Calculations on GaAl3Cd2Se8 (C2, #5) with LDA (remark: doubtful: it includes the strain energy of another functional's geometry) yield a formation energy per atom of -0.73 eV atom⁻¹. Calculations on the ordered K0.6Na0.4Cl (010) surface (Immm, #71) (9.1 Å thick layer) with PBEsol yield an avg. NN distance rNN of 2.925 angstrom, a distance between the top and bottom atomic planes of the slab of 6.228 angstrom and a shortest nearest-neighbor distance of 2.784 angstrom. With PBE+D3, we obtain for the ZnHgMg2O4 (010) surface (Amm2, #38) (15.9 Å thick layer) a VBM depth below vacuum of 5.57 eV. With PBE, we obtain for C substituting for N (next to 1 Al and 3 B) in AlBN2 (P3m1) (under -1% of biaxial strain in the (0001) plane, 25% C) a calculated widest band gap in the vicinity of the Fermi level of 1.751 eV and a calculated HOMO-LUMO energy gap ΔEHL of 0.000 eV. With HSE06, we obtain for Al2In3P3Sb2 (Cm) (remark: doubtful: it includes the strain energy of another functional's geometry) an enthalpy of mixing ΔH_mix from the Cm end members In5P3Sb2 and Al5P3Sb2 of 9.608 meV/atom. Calculations on a neutral vacancy on the N sublattice (site 3 of 4) in AlB3N4 (Pm, #6) (32-atom simulation cell, with respect to the elemental phases) with rev-vdW-DF2 yield a formation enthalpy of 4.56 eV. With r2SCAN, we obtain for the W6Ta (010) surface (Fmmm, #69) (6.7 Å thick layer) a WF of 4.92 eV. With r2SCAN, we obtain for W at the Zr position in C15 V2Zr (Fd-3m, #227) (1 of 8 replaced) a lattice parameter a of 7.292 angstrom, a mean dopant–neighbour distance over the 16 closest atoms of 2.987 angstrom and a relative change in volume per atom of -1.766 %. Calculations on V substituting for Ti in tetragonal SrTiO3 (I4/mcm) (1 in 8) with PBEsol (remark: doubtful: the moment doesn't fit the electron count, so bands are partly filled on this k-mesh) yield a net spin magnetic moment per cell of 0.567 μB and a maximum spin magnetic moment on a single atom of 0.389 μB. Calculations on the w-BN (11-20) surface (P6_3mc, #186) (3.8 Å thick layer) with PBE yield a VBM depth below vacuum of 6.21 eV. With PBE, we obtain for O at the P position in ordered In0.5Ga0.5P (R-3m, #166) (1 of 14 replaced) an electronic DOS in a window of about ±0.4 eV centered on the Fermi energy of 0.398 states/eV per atom. With PBEsol, we obtain for the CuPt-ordered Ga0.5Al0.5As (11-20) surface (8.0 Å thick layer) a surface energy per unit area of 0.75 J m⁻². Calculations on Be substituting for B (site 2 of 4) in GaB4P5 (Cm) (1 in 12) with PBEsol yield a lattice parameter a of 11.08 angstrom, a unit-cell edge length b of 3.277 angstrom, a cell length c of 8.241 angstrom, a mean dopant–neighbour distance over the 4 closest atoms of 2.074 angstrom and a relative change in volume per atom of 1.148 %. With PBE, we obtain for a neutral O vacancy (site 1 of 4) in monoclinic LaTaO4 (P21/c) (24-atom cell, from the pure elements) a formation enthalpy of 6.06 eV. With LDA, we obtain for the (110) surface of Fe2Ni (Cmme) (5.8 Å film) an electronic DOS in a window of about ±0.2 eV centered on the Fermi energy of 1.367 states/eV per atom, a spin polarization near the Fermi level of -32.47 % and a maximum spin magnetic moment on a single atom of 2.724 μB. Calculations on 2H-VS2 (P63/mmc) with PBE+D3(BJ) yield a formation energy per atom of -0.99 eV atom⁻¹.